Calculated properties

[r2SCAN+rVV10] H-passivated Si(100)-2×1 surface made up of H–Si–Si–H dimers, gain peak (mostly the antisymmetric deformation of CH3 bonded to C) in the infrared difference spectrum (after less before, reacting groups only, field normal to the surface, 20 cm-1 line width) of the step Si-H* + Si(nPr)(OMe)3 → Si-Si(nPr)(OMe)2* + MeOH, 1.2 nm² surface cell (remark: the product may have lower forms): vibrational frequency in the harmonic approximation = 1482 cm-1
[HSE06 at r2SCAN's lattice] alpha-quartz SiO2 (P3221), B on Si's site, charge -1, C2 symmetry, local vibrational mode: the 2nd highest of 2, in a phonon gap (remark: its lab check passed, but had no case like this; may lie within the host's longitudinal optical band): vibrational frequency in the harmonic approximation = 912 cm-1